## (11-1) lithium rubidium molybdate surface (space group Cc)
r2SCAN results
remark: may be polar
surface energy per unit area: 0.49 J m⁻²

## Ca2GeO4 (space group Pnma), (121) surface
r2SCAN results
surface energy per unit area: 1.11 J m⁻²

## MgCdZn2Se4 (space group I-42m), (110) surface
r2SCAN results
surface energy per unit area: 0.43 J m⁻²

## (01-15) O4Sr3Zn surface (space group R-3c)
r2SCAN results
surface energy per unit area: 0.93 J m⁻²

## Li2SrAg2 (space group I4/mmm), (103) surface
r2SCAN results
surface energy per unit area: 0.59 J m⁻²

## Mo5Mn (space group P4/mmm), (201) surface
r2SCAN results
surface energy per unit area: 3.03 J m⁻²

## AgCuZnSiTe4 (space group I-4), (102) surface
r2SCAN+rVV10 results
surface energy per unit area: 0.45 J m⁻²

## (11-23) AuNaTe surface (space group P6_3/mmc)
r2SCAN+rVV10 results
surface energy per unit area: 0.38 J m⁻²

## (10-1) ClS4Sb3 surface (space group Cc)
r2SCAN results
surface energy per unit area: 0.06 J m⁻²

## ZnIn2Se4 (space group I-4), (101) surface
r2SCAN+rVV10 results
remark: may be polar
surface energy per unit area: 0.58 J m⁻²

## (310) orthorhombic hydrogen chloride surface
r2SCAN+rVV10 results
surface energy per unit area: 0.10 J m⁻²

## (31-2) N5ScTi4 surface (space group C2/m)
r2SCAN results
surface energy per unit area: 1.48 J m⁻²